First-principles data

Within r²SCAN, CuF (copper monofluoride) (space group No. 225) is found to have a theoretical electronic band gap of 0.00 eV.
Rb<sub>2</sub>MoF<sub>8</sub> (space group No. 62) was studied in r²SCAN+rVV10, where its phonon frequency ω of the strongest Raman-active mode with ω > 50 cm⁻¹ equals 632 cm-1, its absolute Raman efficiency of the dominant line at wavenumbers greater than 50 cm⁻¹ equals 97.1 10⁻⁹ per cm and steradian, its Raman efficiency summed over all non-longitudinal modes above 50 cm⁻¹ equals 219.3 10⁻⁹ per cm and steradian, its area of the most intense Raman band as a percentage of the total spectral area equals 44 % and its ω<sub>max</sub>(Γ) without LO-TO splitting equals 635 cm-1.
Within r²SCAN, the (01-15) Sr<sub>6</sub>Ga<sub>5</sub>N surface (space group No. 167) is found to have a surface energy per unit area of 0.67 J m⁻².
Within r²SCAN, the (210) LiAlTiO<sub>4</sub> surface (space group No. 95) is found to have a surface energy per unit area of 1.46 J m⁻².
Within r²SCAN+U, BaMo(AsO4)2 (space group C2/m) is found to have an atomic volume of 15.1 Å3/atom.
The (10-12) surface of LiSrP (space group P63/mmc) was studied in r²SCAN+rVV10, where its surface energy per unit area equals 0.93 J m⁻².
Within r²SCAN, TlLaTe<sub>4</sub> (space group No. 125) is found to have a shear modulus μ of 16 GPa and a Young modulus of 41 GPa.
Within HSE06, BiScSe3 (space group P21/m) is found to have a theoretical min. direct gap of 1.90 eV and a theoretical electronic band gap E<sub>g</sub> with SOC included of 0.84 eV.
The (001) surface of LiBeAs (space group P4/nmm) was studied in r²SCAN, where its ionization energy equals 3.27 eV.
Zr<sub>5</sub>Ge<sub>2</sub>Sb<sub>2</sub> (space group No. 64) was studied in r²SCAN+rVV10, where its atomic volume equals 21.2 Å3/atom.
Within r²SCAN, the (100) ZrOsAl surface (space group No. 38) is found to have a hydrogen adsorption energy calculated with the r²SCAN functional of -0.706 eV, a CO adsorption energy using the regularized-restored SCAN (r²SCAN) functional of -2.27 eV and a ΔE(H*) − ΔE(CO*) computed with r2SCAN of 1.56 eV.
SiSeS (space group P21/c) was studied in r²SCAN+rVV10, where its atomic volume equals 25.0 Å3/atom.
Within r²SCAN, FeIr (space group No. 221) is found to have a crystal density of 15.41 g/cm³, a formation energy with respect to competing phases of -56 meV per atom, a cohesive energy (E<sub>coh</sub>) of 6.09 eV/atom and a D(E<sub>F</sub>) of 0.24 per eV per atom.
Within r²SCAN, Ag<sub>2</sub>Ga<sub>2</sub>TeS<sub>3</sub> (space group No. 5) is found to have a crystal density of 5.10 g/cm³, a formation energy with respect to competing phases of 25 meV per atom and a cohesive energy (E<sub>coh</sub>) of 3.34 eV/atom.
The (001) surface of Nb5Os (space group Cmmm) was studied in r²SCAN, where its N<sub>2</sub> adsorption energy ΔE<sub>ads</sub> in the molecular state from r2SCAN equals -2.73 eV.
Pb<sub>2</sub>Cu(BO<sub>3</sub>)<sub>2</sub> (space group No. 14) was studied in r²SCAN, where its atomic volume equals 12.7 Å3/atom.
CaRu<sub>2</sub>Al<sub>2</sub>B (space group No. 123) was studied in r²SCAN, where its shear modulus μ equals 84 GPa and its Young modulus equals 208 GPa.
the (011) Hg<sub>8</sub>Zn<sub>3</sub>FeTe<sub>12</sub> surface (space group No. 1) was studied in r²SCAN+rVV10, where its surface energy per unit area equals 0.30 J m⁻².
Cu<sub>3</sub>TaTeSe<sub>2</sub>S (space group No. 8) was studied in DD-RSH-CAM with spin-orbit coupling, where its offset of the lowest direct gap above the band gap calculated with DD-RSH-CAM equals 0.71 eV.
the (010) Zr<sub>2</sub>AlSi<sub>2</sub> surface (space group No. 71) was studied in r²SCAN, where its electron work function equals 4.34 eV.
CsBiS<sub>2</sub> (space group No. 166) was studied in r²SCAN+rVV10, where its atomic volume equals 30.1 Å3/atom.
Ni5ZrO4(BO3)2 (space group Pmc21) was studied in r²SCAN+U, where its B<sub>0</sub> equals 169 GPa.
Hf<sub>3</sub>Ti<sub>2</sub>Ge<sub>3</sub> (space group No. 193) was studied in r²SCAN, where its shear modulus μ equals 91 GPa and its Young modulus equals 224 GPa.
Within r²SCAN, the (111) Ta<sub>3</sub>Zn<sub>3</sub>N surface (space group No. 227) is found to have a surface energy per unit area of 2.20 J m⁻².
The (001) surface of Sr2Rh3As3 (space group Immm) was studied in BEEF-vdW, on RPBE's structures, where its BEEF-vdW adsorption energy of CO equals -0.77 eV.
Rh<sub>2</sub>ZnAl (space group No. 123) was studied in r²SCAN, where its formation energy E<sub>f</sub> of the most favorable swap defect between two different elements equals 0.13 eV.
Sc<sub>2</sub>GeSe (space group No. 166) was studied in a search for surface states (r²SCAN, from the crystal's gap and with no slab) (remark: with no slab calculated), where its surface band gap (semilocal DFT) equals 0.00 eV.
Within r²SCAN+rVV10, the (031) surface of Sr3Ir (space group Pnma) is found to have a surface energy per unit area of 0.52 J m⁻².
Fe3CoAl4 (space group I4/mmm) was studied in r²SCAN, where its B<sub>0</sub> equals 133 GPa.
Within r²SCAN, TbCuO<sub>2</sub> (space group No. 166) is found to have a formation enthalpy of -2.59 eV/atom.
The (210) surface of ZrCoSi (space group Pnma) was studied in r²SCAN, where its electron work function equals 4.22 eV.
Y<sub>4</sub>CoGa<sub>3</sub> (space group No. 25) was studied in r²SCAN, where its atomic volume equals 23.1 Å3/atom.